First-principles data

We ran r2SCAN on tetragonal ScPt5B (P4/mmm, #123) and found that its Sc 3d projected DOS at the Fermi level (states/eV per Sc atom) is 0.15, its Pt 5d projected DOS at the Fermi level (states/eV per Pt atom) is 0.51 and its B 2p projected DOS at the Fermi level (states/eV per B atom) is 0.12.
When tetragonal MgCdZn2O4 (I-42m, #121) is calculated with r2SCAN, the B0 is 131 GPa.
We ran r2SCAN on rhombohedral Ni2Te3 (R-3c, #167) and found that its real relative permittivity (n² − k²) at 633 nm is -12 and its imaginary relative permittivity (2nk) at 633 nm is 20.
When monoclinic Ca2Rh3P2 (C2/m, #12) is calculated with r2SCAN, the average Bader charge of Ca is 1.37 e, the average Bader charge of Rh is -0.52 e and the average Bader charge of P is -0.60 e.
When cubic hafnium diphosphate (Pa-3, #205) is calculated with r2SCAN, the Hf 5d orbital occupancy per atom is 1.7, the mean energy of the filled hafnium 5d states measured from the valence band edge is -3.93 eV, the P 3p orbital occupancy per atom is 1.0, the mean energy of the filled phosphorus 3p states measured from the valence band edge is -5.28 eV, the O 2p orbital occupancy per atom is 5.0 and the mean energy of the filled oxygen 2p states measured from the valence band edge is -2.71 eV.
When Zn3Fe4Mo6O24 (P-1) is calculated with r²SCAN+U, the Zn 3d orbital occupancy per atom is 9.9, the mean energy of the filled zinc 3d states measured from the valence band edge is -6.67 eV, the Fe 3d orbital occupancy per atom is 6.1, the mean energy of the filled iron 3d states measured from the valence band edge is -3.94 eV, the Mo 4d orbital occupancy per atom is 3.4 and the mean energy of the filled molybdenum 4d states measured from the valence band edge is -6.12 eV.
We ran r2SCAN on tetragonal TaVMo6 (P4/mmm, #123) and found that its Im ε_inter at ħω = 3 eV is 21 and its Im ε_inter at ħω = 5 eV is 18.
We ran r2SCAN on hexagonal Sc3Pd2Au3 (P-62m, #189) and found that its Sc 3d projected DOS at the Fermi level (states/eV per Sc atom) is 1.06, its Pd 4d projected DOS at the Fermi level (states/eV per Pd atom) is 0.11 and its Au 5d projected DOS at the Fermi level (states/eV per Au atom) is 0.077.